Formula & System & Method & Remark & Surface density of contacts between the film's O and the electrode's Ta [per nm²] & Shortest contact distance between film O and electrode Ta atoms [angstrom] & Average length of interfacial contacts between O atoms of the film and Ta atoms of the electrode [angstrom] & Surface density of contacts between the film's Zr and the electrode's Ta [per nm²] & Shortest contact distance between film Zr and electrode Ta atoms [angstrom] & Average length of interfacial contacts between Zr atoms of the film and Ta atoms of the electrode [angstrom] \\
\hline
short-circuited TaN(111)/ZrO2(001)/TaN(111) capacitor with Ta-terminated electrodes and monoclinic P21/c ZrO2 & 8 cation planes thick, clamped to the polar phase's lattice, twofold axis a along the polar phase's long axis, rock-salt TaN strained to fit the film, abrupt single-domain model, at the narrower of its two interfaces & r2SCAN+rVV10 & not checked against measurements; the film reconstructed here & 18.8 & 2.06 & 2.21 & 28.8 & 2.81 & 3.35 \\